monoclinic ordered PbMgSe0.5S0.5Te (No. 6); DFT-PBEsol (remark: doubtful); electron effective mass: 0.26 m_e
ZrTiCl4F2 (I4/mmm); DFT (LDA) (remark: doubtful: it includes the strain energy of another functional's geometry); enthalpy of mixing ΔH_mix from the Fm-3m end members ZrTiF6 and ZrTiCl6: -9.829 meV per atom
Ag3Au5 (Amm2); DFT-PBEsol; calculated band gap: 0.00 eV
Y2CrN (R-3m), -1.5% biaxial strain in the (0001) plane; SevenNet-l3i5 (machine-learned potential) (remark: without LO-TO splitting); highest Γ-point phonon frequency: 282 cm^-1
L12 Ni3Ge (No. 221), (111) biaxial strain, ε = -3%; DFT (LDA) (remark: without LO-TO splitting); highest Γ-point phonon frequency: 363 cm^-1
Na2CuSnCl6 (R3); PET-MAD-S 1.6 (machine-learned potential) (remark: without LO-TO splitting); highest Γ-point phonon frequency: 235 cm^-1
tetragonal ordered Hg0.5Zn0.5Se (No. 122); MS2 (remark: doubtful: it includes the strain energy of another functional's geometry); heat of formation: -0.41 eV atom⁻¹
CdZn3S4 (R3m), at 0.5 GPa; DFT-r2SCAN (remark: without LO-TO splitting); highest Γ-point phonon frequency: 347 cm^-1